DFT results

When AsOCl (space group P21/c) is calculated with HSE06, the calculated bandgap energy is 3.59 eV.
We ran r²SCAN on NaPd (space group P63/mmc) and found that its D_calc is 4.49 g/cm³, its cohesive energy (E_coh) is 2.40 eV atom⁻¹ and its total DOS at the Fermi energy is 0.508 per eV per atom.
We ran PBEsol with the coupling to phonons on Nb2Si (space group I4/mcm, No. 140) and found that its γ is 5.87 mJ/(mol K²).
We ran r2SCAN+rVV10 on Na6CdTe4 (space group P-42m, No. 111) and found that its magnetization M is 0.00 μB per atom.
When Ni3TeO6 (space group R3, No. 146) is calculated with r²SCAN, the D_calc is 6.42 g/cm³, the E_hull (compound itself excluded from the hull) is -35 meV/atom and the cohesive energy (E_coh) is 4.50 eV atom⁻¹.
When Ho2CrO6 (space group P21/m, No. 11) is calculated with r2SCAN, Reuss's bound at 300 K, the r2SCAN Reuss-averaged bulk modulus at 300 K is 66.4 GPa.
We ran r2SCAN+rVV10 on Rb3RhF6 (space group Fm-3m, No. 225) and found that its magnetization M is 0.00 μB per atom.
When NaThGeH (space group P-6m2) is calculated with r²SCAN, the D_calc is 7.39 g/cm³, the E_hull (compound itself excluded from the hull) is 256 meV/atom, the cohesive energy (E_coh) is 3.65 eV atom⁻¹ and the total DOS at the Fermi energy is 0.01 per eV per atom.
When NaAgO2 (space group Pnma, No. 62) is calculated with r2SCAN+rVV10, the highest Γ-point phonon frequency without LO–TO splitting is 599 1/cm.
We ran PBEsol on NaNiSb2 (space group P-3m1, No. 164) and found that its magnetization M is 0.00 μB per atom.
When MgPd2Sn2 (space group P-3m1) is calculated with r²SCAN, the atomic volume is 19.7 A^3/atom.
We ran r²SCAN on LiGe2N3 (space group Cmc21) and found that its electron effective mass for density of states calculations is 0.32 m0, its smallest principal value of the conduction-band effective mass tensor is 0.27 m0, its heaviest principal electron mass is 0.36 m0, its interband spacing to the next-higher band at the electron band edge is 1.97 eV, its DOS effective mass md* for holes is 4.13 m0 and its smallest principal effective mass of holes is 1.15 m0.
We ran Boltzmann equation in PET-OMat (on a structure that the potential relaxed and DFT didn't) on dolomite-type BaTi(BO3)2 (space group R-3, No. 148) (temperature: 300) and found that its phonon MFP at 50% of cumulative κL at 300 K from the Boltzmann transport equation with an MLIP is 2.0 nm.
We ran vdW-DF3-opt2 on Ta2PdS6 (space group C2/m, No. 12) and found that its heat of formation is -0.93 eV atom⁻¹.
We ran r²SCAN on WAs2 (space group C2/m, No. 12) and found that its calculated bandgap energy is 0.00 eV.
When CsKSn2O3 (space group Cm, No. 8) is calculated with r²SCAN, the ε(0) is 9.3.
We ran r2SCAN, of the electrons alone, at long wavelengths on Ca3(SeO3)2Cl2 (space group C2/m, No. 12) and found that its index of refraction (n) is 1.706 and its birefringence Δn is 0.066.
When Ba3In2O6 (space group I4/mmm, No. 139) is calculated with HSE06, the heat of formation is -2.20 eV atom⁻¹.
We ran PBEsol+DMFT at 600 K with a fixed double counting, paramagnetic on FeIr5 (space group P4/mmm, No. 123) (double counting: fixed, kelvin: 600) and found that its paramagnetic DMFT band gap is 0.0 eV, its m*/m_band (DMFT) is 1.9, its coefficient of the T-linear electronic heat capacity per formula unit in DMFT is 31.0 mJ/(mol K²), its maximum persistent local magnetic moment along one axis in the paramagnetic state (DMFT) is 1.6 μB and its largest DMFT instantaneous on-site magnetic moment (z component) is 2.31 μB.
We ran r²SCAN on Cs3Pb2F7 (space group Pc, No. 7) and found that its magnetization M is 0.00 μB per atom.
We ran r2SCAN+rVV10 on Mg3As2 (space group I-42d, No. 122) and found that its magnetization M is 0.00 μB per atom.
We ran r²SCAN on KHoTi2O6 (space group Pm, No. 6) (without spin polarization) and found that its atomic volume is 11.4 A^3/atom.
We ran HSE06 on BaHfP2 (space group R-3m, No. 166) and found that its calculated bandgap energy is 0.00 eV.
We ran r²SCAN on potarite (PdHg) and found that its Allen-Dynes logarithmic average frequency ωln calculated with the r2SCAN functional is 9.5 meV and its r2SCAN product λ⟨ω²⟩ of EPC constant and mean square phonon frequency is 20 meV².
When TiTaB4 (space group Immm) is calculated with PBEsol, harmonic, the lowest Γ-point optical phonon frequency (PBEsol, negative if imaginary) is 244 1/cm, the highest Γ-point phonon frequency without LO-TO splitting (PBEsol) is 880 1/cm, the lowest cell-doubling zone-boundary phonon frequency from PBEsol (imaginary frequencies given as negative) is 138 1/cm, the GGA-PBEsol frequency of the leading phonon instability (negative, 0 if absent) is 0 1/cm, the maximum phonon frequency (PBEsol) is 880 1/cm and the average phonon wavenumber in GGA-PBEsol is 516 1/cm.
When Os2AlSi (space group Fm-3m, No. 225) is calculated with r²SCAN, the atomic volume is 12.9 A^3/atom.
When Li2B3N3Br2 (space group P321, No. 150) (wavelength: 1064) is calculated with at 1064 nm, r2SCAN carried to HSE06's gap by Miller's rule, the maximum phase-matched effective nonlinear coefficient at 1064 nm is 3.89 pm/V, the phase-matched figure of merit d_eff²/n³ at 1064 nm is 2.836 pm²/V², the powder SHG coefficient at 1064 nm is 3.02 pm/V and the d_max at 1064 nm for E(2ω) ∥ E(ω) is 4.38 pm/V.
When Bi2MgI2 (space group R-3m, No. 166) is calculated with rev-vdW-DF2, the D_calc is 6.20 g/cm³ and the E_hull (compound itself excluded from the hull) is 67 meV/atom.
We ran PBEsol on antiperovskite Sc3AlN and found that its D_calc is 3.50 g/cm³ and its total DOS at the Fermi energy is 0.46 per eV per atom.
We ran r2SCAN+rVV10 on KAcPo2 (space group I41/amd) and found that its heat of formation is -1.46 eV atom⁻¹.
When K4ZnPF3 (space group P63/mmc) is calculated with HSE06, the calculated direct gap Eg^dir is 2.09 eV.
We ran HSE06 on AlS (space group P-3m1, No. 164) and found that its calculated bandgap energy is 2.20 eV.